Calculated properties

When a free-standing (111) film of 6 cation layers cut from polar orthorhombic (Pca21) ZrO2 (polar axis c, with 1 × (OH⁻ added on the positive face and H⁺ added on the negative face), doped with 2 N for O and 1 O vacancy per 46 Å² cell, dopants in the outermost cation layer at the polarization's negative face) is calculated with LDA on r2SCAN+rVV10 geometries (remark: not checked against measurements; includes a lasting rearrangement of the host; sensitive to the arrangement of H), the change on doping in the vacuum-level step (polarization's positive face minus polarization's negative face) is -0.20 eV. When a free-standing wurtzite (P6_3mc) AlN(0001) slab with 7 cation layers (2×2 cell, with 3 × (OH⁻ added on the positive face and H⁺ added on the negative face), doped with 1 Sc for Al per 33 Å² cell, dopants in the outermost cation layer at the polarization's negative face) is calculated with PBEsol on r2SCAN+rVV10 geometries (remark: not checked against measurements; sensitive to the arrangement of H), the change on doping in the vacuum-level step (polarization's positive face minus polarization's negative face) is -0.10 eV. When a free-standing (111) slab of polar orthorhombic (Pca21) ZrO2 with 6 cation layers (polar axis c, 1×2 cell, with 2 × (OH⁻ added on the positive face and H⁺ added on the negative face), doped with 2 Al for Zr and 1 O vacancy per 92 Å² cell, dopants in the middle layers) is calculated with LDA on r2SCAN+rVV10 geometries (remark: not checked against measurements; sensitive to the arrangement of H; its sign can depend on which middle layer the dopants took), the change on doping in the vacuum-level step (polarization's positive face minus polarization's negative face) is 0.13 eV. When a free-standing (001) slab of polar orthorhombic (Pca21) HfO2 with 6 cation layers (polar axis c, 1×2 cell, with 2 × (OH⁻ added on the positive face and H⁺ added on the negative face), doped with 1 Nb for Hf and 1 N for O per 52 Å² cell, dopants in the outermost cation layer at the polarization's negative face) is calculated with LDA on r2SCAN+rVV10 geometries (remark: not checked against measurements; sensitive to the arrangement of H), the change on doping in the vacuum-level step (polarization's positive face minus polarization's negative face) is -1.10 eV. We ran LDA on r2SCAN+rVV10 geometries on a free-standing (0001) film of 7 cation layers cut from wurtzite (P63mc) AlN (2×2 cell, with 3 × (OH⁻ added on the positive face and H⁺ added on the negative face), doped with 1 Y for Al per 33 Å² cell, dopants in the outermost cation layer at the polarization's positive face) (remark: not checked against measurements; includes a lasting rearrangement of the host; sensitive to the arrangement of H) and found that its change on doping in the vacuum-level step (polarization's positive face minus polarization's negative face) is -0.09 eV. We ran LDA on r2SCAN+rVV10 geometries on a free-standing (001) slab of polar orthorhombic (Pca21) Hf0.5Zr0.5O2 with 6 cation layers (polar axis c, Hf and Zr in alternate planes, 1×2 cell, with 2 × (OH⁻ added on the positive face and H⁺ added on the negative face), doped with 2 In for Hf and 1 O vacancy per 53 Å² cell, dopants in the outermost cation layer at the polarization's negative face) (remark: not checked against measurements; includes a lasting rearrangement of the host; sensitive to the arrangement of H) and found that its change on doping in the vacuum-level step (polarization's positive face minus polarization's negative face) is -0.08 eV. We ran r2SCAN on r2SCAN+rVV10 geometries on a free-standing (111) slab of polar orthorhombic (Pca21) HfO2 with 6 cation layers (polar axis c, with 1 × (OH⁻ added on the positive face and H⁺ added on the negative face), doped with 1 La for Hf and 1 interstitial H per 45 Å² cell, dopants in the outermost cation layer at the polarization's positive face) (remark: not checked against measurements; includes a lasting rearrangement of the host; sensitive to the arrangement of H) and found that its change on doping in the vacuum-level step (polarization's positive face minus polarization's negative face) is -0.73 eV. We ran PBEsol on r2SCAN+rVV10 geometries on a free-standing (001) slab of polar orthorhombic (Pca21) ZrO2 with 6 cation layers (polar axis c, 1×2 cell, with 2 × (OH⁻ added on the positive face and H⁺ added on the negative face), doped with 2 Y for Zr and 1 O vacancy per 53 Å² cell, dopants in the middle layers) (remark: not checked against measurements; the doped film is only metastable; includes a rearrangement of a face; sensitive to the arrangement of H; its sign can depend on which middle layer the dopants took) and found that its change on doping in the vacuum-level step (polarization's positive face minus polarization's negative face) is -1.31 eV. When a free-standing (001) film of 6 cation layers cut from polar orthorhombic (Pca21) HfO2 (polar axis c, 1×2 cell, with 2 × (OH⁻ added on the positive face and H⁺ added on the negative face), doped with 1 Al for Hf and 1 F for O per 52 Å² cell, dopants in the middle layers) is calculated with r2SCAN on r2SCAN+rVV10 geometries (remark: not checked against measurements; includes a rearrangement of a face; sensitive to the arrangement of H; its sign can depend on which middle layer the dopants took), the change on doping in the vacuum-level step (polarization's positive face minus polarization's negative face) is -1.65 eV. We ran PBEsol on r2SCAN+rVV10 geometries on a t-HfO2 (101) slab in vacuum (P42/nmc, 6 cation layers) (indexed on a 3.6 × 3.6 × 5.2 Å cell, with 2 H2O taken up on each face, doped with 2 Gd for Hf and 1 O vacancy per 45 Å² cell, dopants in the outermost cation layer at the face with the lower vacuum level before doping) (remark: not checked against measurements; includes the doped film's leaving its phase; sensitive to the arrangement of H) and found that its change on doping in the vacuum-level step (face with the higher vacuum level before doping minus face with the lower vacuum level before doping) is 2.93 eV. When a free-standing (100) film of 6 cation layers cut from polar orthorhombic (Pca21) Hf0.5Zr0.5O2 (polar axis c, Hf and Zr in alternate planes, 1×2 cell, bare, doped with 1 Mg for Hf and 1 O vacancy per 51 Å² cell, dopants in the middle layers) is calculated with PBEsol on r2SCAN+rVV10 geometries (remark: not checked against measurements; the doped film is only metastable; includes a rearrangement of a face; its sign can depend on which middle layer the dopants took), the change on doping in the vacuum-level step (face with the higher vacuum level before doping minus face with the lower vacuum level before doping) is -0.23 eV.